ZrTa₂Si₉C₁₂ (P31m); WC (remark: doubtful: it includes the strain energy of another functional's geometry); E_mix (ref. TaSi₃C₄ and ZrSi₃C₄, both P3m1): -0.980 meV atom⁻¹